Calculated properties

Crystal; Space group; Theory; Result
rhombohedral Ag2AuPt; R3m; MACE-MPA-0 (machine-learned potential); "elastic constant C44 26.17 GPa; Poisson's ratio ν_H in the Hill approximation 0.371; polycrystalline P-wave velocity 3.465 km/s; v_t (polycrystal) 1.567 km/s; Debye temperature Θ_D from the average sound velocity 204.0 K"
HfGaS; P4/nmm; PET-OMAD-S (machine-learned potential); "elastic constant C44 61.35 GPa; Poisson's ratio ν_H in the Hill approximation 0.297"
tetragonal AsGa4P2Sb; I-42m; GFN1-xTB (tight binding); "elastic constant C44 39.67 GPa; Poisson's ratio ν_H in the Hill approximation 0.285; theoretical Vickers hardness (H_v, empirical model) 4.757 GPa; polycrystalline P-wave velocity 4.775 km/s; v_t (polycrystal) 2.618 km/s; Debye temperature Θ_D from the average sound velocity 300.1 K"
tetragonal silicon(IV) selenide; I-42d; r²SCAN; "elastic constant C44 29.30 GPa; maximum zone-centre vibrational frequency of the computational cell 448.5 cm⁻¹; Poisson's ratio ν_H in the Hill approximation 0.215; polycrystalline P-wave velocity 3.506 km/s; v_t (polycrystal) 2.111 km/s; Debye temperature Θ_D from the average sound velocity 233.4 K"
Ga2AsBi; I-42d; PBEsol; "elastic constant C44 38.97 GPa; Poisson's ratio ν_H in the Hill approximation 0.261; polycrystalline P-wave velocity 3.771 km/s; v_t (polycrystal) 2.144 km/s; Debye temperature Θ_D from the average sound velocity 237.2 K"
trigonal Al2C4Ti5V; P-3m1; MACE-MPA-0 (machine-learned potential); "elastic constant C44 98.56 GPa; Poisson's ratio ν_H in the Hill approximation 0.218; polycrystalline P-wave velocity 8.185 km/s; v_t (polycrystal) 4.916 km/s; Debye temperature Θ_D from the average sound velocity 698.2 K"
rhombohedral C3In2N6; R32; PET-MAD-S 1.6 (machine-learned potential); "elastic constant C44 16.76 GPa; maximum zone-centre vibrational frequency of the computational cell 2096 cm⁻¹; Poisson's ratio ν_H in the Hill approximation 0.367; polycrystalline P-wave velocity 5.508 km/s; v_t (polycrystal) 2.523 km/s; Debye temperature Θ_D from the average sound velocity 348.5 K"
tetragonal AsHfY; P4/nmm; PET-MAD-S 1.6 (machine-learned potential); "elastic constant C44 61.51 GPa; Poisson's ratio ν_H in the Hill approximation 0.242; polycrystalline P-wave velocity 4.213 km/s; v_t (polycrystal) 2.458 km/s; Debye temperature Θ_D from the average sound velocity 289.6 K"
CaTaN2; R-3m; PET-OMat-S (machine-learned potential); "elastic constant C44 138.2 GPa; Poisson's ratio ν_H in the Hill approximation 0.207; polycrystalline P-wave velocity 6.624 km/s; v_t (polycrystal) 4.026 km/s; Debye temperature Θ_D from the average sound velocity 575.1 K"
rhombohedral Br6MnPt; R-3; HISS; "elastic constant C44 19.50 GPa; maximum zone-centre vibrational frequency of the computational cell 243.3 cm⁻¹; largest on-site spin moment 4.704 μB; Poisson's ratio ν_H in the Hill approximation 0.269; polycrystalline P-wave velocity 3.054 km/s; v_t (polycrystal) 1.716 km/s"
cubic CuMgPbPt; F-43m; HSE06; "elastic constant C44 37.93 GPa; Poisson's ratio ν_H in the Hill approximation 0.431"
tetragonal AsPt5Zr; P4/mmm; PET-OMat-S (machine-learned potential); "elastic constant C44 48.80 GPa; Poisson's ratio ν_H in the Hill approximation 0.364; polycrystalline P-wave velocity 3.970 km/s; v_t (polycrystal) 1.836 km/s; Debye temperature Θ_D from the average sound velocity 239.8 K"